Q: What does harmonic transition-state theory on optB88-vdW//rev-vdW-DF2 give for hydrogen transfer from adsorbed CH<sub>2</sub>C to the Si-terminated (10-11) surface of hexagonal MoSi<sub>2</sub> to form adsorbed CHC (remark: the same calculation in rev-vdW-DF2 missed its lab check on barriers)?
A: The log10 k<sub>f</sub>(200 °C) in s⁻¹ is -1.0, the log10 k<sub>f</sub>(300 °C) in s⁻¹ is 1.4, the log10 k<sub>f</sub>(400 °C) in s⁻¹ is 3.2 and the 300 °C reverse rate constant per site at unit coverages, log10(k/s⁻¹) is 0.4.

Task: estimate the ωB97M-V//ωB97X-D3(BJ) result for the dissociation of CH<sub>2</sub>CHO⁻ into C<sub>2</sub>H<sub>3</sub>⁻ and O in the gas phase (parent molecule: vinoxy radical) (remark: not checked against measurements).
Answer: dissociation energy D_0 6.59 eV